First-principles data

| Crystal | Symmetry | Theory | Mg c-axis RMS displacement at 298 K [Å] | rms thermal displacement of Mg atoms normal to the c axis at 298 K [Å] | Zn c-axis RMS displacement at 298 K [Å] | rms thermal displacement of Zn atoms normal to the c axis at 298 K [Å] | Te c-axis RMS displacement at 298 K [Å] | rms thermal displacement of Te atoms normal to the c axis at 298 K [Å] |
|---|---|---|---|---|---|---|---|---|
| rhombohedral Mg2ZnTeO6 | R3, rhombohedral | r2SCAN | 0.079 | 0.071 | 0.099 | 0.075 | 0.057 | 0.054 |